Formula & Symmetry & Case & Method & Remark & Result \\
\hline
F on O's site in amorphous In-Ga-Zn oxide (In:Ga:Zn = 1:1:4) & - & at an O site originally bonded to Zn at 1.97 Å, Zn at 1.97 Å, In at 2.08 Å, In at 2.48 Å & r2SCAN meta-GGA & a learned potential made the glass; not checked against measurements; one site in one model & ΔE_rxn of O vacancy filling (½F2 reference, charge 0 → +1, EF = EC, negative when favored) -4.62 eV; ΔE_rxn of O vacancy filling (½F2 reference, charge +2 → +1, EF = EC, negative when favored) -4.38 eV \\
solution equilibrium [Y(H2O)8]^3+ + C5H7O2^- <=> [Y(C5H7O2)(H2O)6]^2+ + 2 H2O with water as the solvent & - & ligand, in any protonation state: acetylacetonate & ωB97M-V/SMD//B3LYP-D4 with 12 explicit outer waters & this method missed its lab check; the method's mean absolute error on like measurements is 1.8 log units & log₁₀ K_bind (25 °C) 8.0; standard free energy of reaction (ΔG°_r, 25 °C) -45.5 kJ mol⁻¹ \\
Ni-site Ru in amorphous Ni50Ta50 & - & mean over sites & PBEsol on r²SCAN geometries & not checked against measurements; a learned potential made the glass; only 2 sites gave a value; sites were chosen for an easy hop of the host's atom & E_bind to an adjacent Ni vacancy (> 0 for attraction) 0.24 eV; jump barrier into an adjacent nickel vacancy 1.38 eV \\
clean tungsten (110) surface & - & reaction Hf(NMe2)4 → Hf(NMe2)3* + NMe2* (Hf(NMe2)4 = tetrakis(dimethylamido)hafnium) at a full inhibitor layer of butylphosphonic acid (bound by BuPO3H2 → PC4H10O3* + ½ H2; 5.4 per nm²), 1.48 nm² cell, gas at 10 Pa & transition-state theory on r²SCAN+rVV10 & not checked against measurements; a structure isn't fully relaxed; a surface atom is drawn up, over an unknown barrier; from a constrained structure, not a true saddle; its electronic state is in doubt; the final products' energy is unknown; the inhibitors move aside, over an unknown barrier; with estimated vibrations & log10 of the net rate per site in s⁻¹ at 150 °C, ignoring competing reactions -143.8; log10 of the net rate per site in s⁻¹ at 250 °C, ignoring competing reactions -117.7; log10 of the net rate per site in s⁻¹ at 350 °C, ignoring competing reactions -99.9 \\
alpha-cristobalite SiO2 (101) surface, single silanol coverage 4.9 /nm² & - & reaction O-SiH2(NEt2)* + N2O → O-SiH(NEt2)(OH)* + N2 (oxidant's insertion; following O-H* + SiH2(NEt2)2 → O-SiH2(NEt2)* + HNEt2; the grafted Si is bonded to one O of the surface), 1.63 nm² cell & transition-state theory on HSE06-D3(BJ)//r²SCAN+rVV10 & not checked against measurements & log10 k_ads→TS (k in s⁻¹) at 300 °C -7.0; log10 k_ads→TS (k in s⁻¹) at 400 °C -4.1 \\
reaction Ru(cyclo[C(CH2CH3)CCHCHCH])(dmpd)* → Ru(dmpd)* + cyclo[C(CH2CH3)CCHCHCH]* on Ru(10-15) & - & dmpd: 2,4-dimethylpentadienyl & RPBE//rev-vdW-DF2 & this method puts whole depositions too far uphill & reaction energy at infinite separation of the adsorbed species -0.33 eV \\
clean molybdenum (110) surface & - & reaction [C4H9S]* + SiH3(NiPr2) → NiPr2* + [C4H9S]SiH3 (SiH3(NiPr2) = (diisopropylamino)silane) at a full inhibitor layer of butanethiol (bound by BuSH → C4H9S* + ½ H2; 5.9 per nm²), less one molecule per cell,, 1.54 nm² cell, gas at 10 Pa & transition-state theory on rev-vdW-DF2//r²SCAN+rVV10 & not checked against measurements; from a constrained structure, not a true saddle; the final products' energy is unknown; with estimated vibrations & log10 of the net rate per site in s⁻¹ at 150 °C, ignoring competing reactions -46.0; log10 of the net rate per site in s⁻¹ at 250 °C, ignoring competing reactions -37.5; log10 of the net rate per site in s⁻¹ at 350 °C, ignoring competing reactions -31.8 \\
hexagonal ScAuAl intermetallic & P-62c & r2SCAN structure & HSE06 hybrid DFT & - & Fermi velocity averaged over the Fermi surface 5.36 ×10⁵ m/s \\
isolated Zn atom on a suspended pristine 1H-MoSe2 monolayer & - & - & r²SCAN+rVV10 & this method missed its lab check & E_bind at the most favourable binding site, free-atom reference, positive when bound 0.20 eV; saddle-point energy for permeation relative to the free atom 3.12 eV; energy at the most stable site relative to bulk Zn 1.49 eV; transition-state energy for passing through the sheet, relative to bulk Zn 4.81 eV \\
Si–Si bond-breaking reaction between NH3 and the silicon model molecule SiH3-SiH3 in H2O solution & - & 3 further explicit waters, etchant at 1 mol/L, direct path with no adduct & ωB97M-V/SMD//B3LYP-D4 & this method missed its lab check & Gibbs free energy of association of the separated reactants into the reactant complex at 25 °C 29.1 kJ mol⁻¹; ΔG(INT) relative to isolated reactants (bond cleaved, new group on central atom, T = 25 °C) 128.9 kJ mol⁻¹; ΔG(TS2, 2 H transfers) vs. separated reactants at 25 °C 143.9 kJ mol⁻¹; relative Gibbs energy of the post-reaction complex (25 °C, separated reactants as zero) -41.5 kJ mol⁻¹ \\
amorphous mixed oxide of indium, gallium and zinc in the atomic proportions 1:3:6 & - & O atom (bonded to 2 In and 2 Zn; 4.00 Å from the defect) at an O vacancy (charge +2; the missing O was bonded to 1 Ga and 3 Zn; nearest metals Zn at 2.2 Å, Ga at 2.5 Å, Zn at 2.6 Å, Zn at 2.7 Å and Zn at 3.4 Å) & r2SCAN meta-GGA & such values missed their lab check; a learned potential made the glass & NQCC C_Q for ¹⁷O -2.27 MHz; quadrupole asymmetry parameter η 0.78 \\
the aqueous cleavage of the Si-N bond of Si(NH2)2(OH)-NHSiH3 (a cluster model of silicon nitride) by water (helped by acetic acid) & - & 3 further explicit waters, etchant at 1 mol/L, associative path & ωB97M-V/SMD//B3LYP-D4 & this method missed its lab check & relative Gibbs energy of TS4 (Si-O bond forming, 25 °C, separated reactants = 0) -6.4 kJ mol⁻¹; relative Gibbs energy of intermediate 4 (adduct, 25 °C, separated reactants taken as zero) -11.4 kJ mol⁻¹; ΔG for forming the fifth intermediate, an adduct, from the separate reactants at 25 °C -16.1 kJ mol⁻¹; Gibbs energy of the sixth transition state relative to the separated reactants (2 H transfers, 25 °C) 3.4 kJ/mol; G(Int6, adduct) − G(separated reactants) at 25 °C -43.3 kJ mol⁻¹; Gibbs energy of the seventh transition state relative to the separated reactants (Si-N breaks, 25 °C) -27.6 kJ/mol \\